DFT results

[r2SCAN with a full core hole] amorphous In-Ga-O with In:Ga = 1:1, random O atom, defect-free (remark: such values missed their lab check; a learned potential made the glass): mean O K-edge centroid energy for O bonded to 4 In (3 sites, 528–548 eV window, 1 eV broadening, calibrated against the experimental ZnO peak) = 538.05 eV, E_centroid (O K-edge XAS, 528–548 eV, 1 eV broadening, calibrated to expt. ZnO peak, avg. of the 17 sites bonded to 1 In + 2 Ga) = 538.73 eV
[LAK with a full core hole on r2SCAN geometries] amorphous In-Zn-O with In:Zn = 2:1, O atom (of those within 4 Å) whose 1s level changes most at an O vacancy (charge 0) (remark: such values missed their lab check; a learned potential made the glass; some sites may ionize in a larger cell; some sites aren't minima in HSE06; some sites include a lasting rearrangement of the glass): E_centroid (O K-edge XAS, 528–548 eV, 1 eV broadening, calibrated to expt. ZnO peak, avg. of the 6 sites bonded to 3 In + 1 Zn) = 538.11 eV, mean O K-edge centroid energy for O bonded to 4 In (5 sites, 528–548 eV window, 1 eV broadening, calibrated against the experimental ZnO peak) = 537.98 eV, avg. O K-edge XAS ΔE_onset (23 sites, ref. same atom without defect) = -0.31 eV, chemical shift of the O K absorption edge onset relative to the same atom with no defect (bottom of the range over 23 sites) = -1.22 eV, defect-induced shift of the O K-edge XAS onset for the same atom (highest of 23 sites) = 0.48 eV, O K-edge onset shift std. dev. (1σ, 23 sites) = 0.38 eV